Simulation summary

Task: estimate the DFT (PBEsol) result for the band of the Ge-H stretch of GeH bonded to Ge and two Si (one mode per cell) at the reacting site after the step SiH2Cl2(g) → SiHCl2* + H* (at the two atoms of one dimer (bare Ge and bare Ge)) on clean Si(001)-2×1 (2.4 nm² cell) (remark: the product may have lower forms).
Answer: ω_harm 2011 cm^-1

Task: estimate the r2SCAN+rVV10 result for the etch step *Ga + *OH + HI(g) → *Ga-I + H2O(g) (HI turning OH into H2O, with its I going to Ga) on a-InGaZnO₄ surface, OH coverage 6.9 nm⁻² (periodic surface cell, 1.16 nm² in area) (remark: not checked against measurements; no saddle was found; one patch of a glass that a learned potential made; the barrier from the intact adsorbed state is unknown; the surface is metastable, as it has a lower form).
Answer: activation barrier relative to the initial state 0.00 eV and overall barrier height with desorption, max(Ej − Ei) for state j after state i 0.71 eV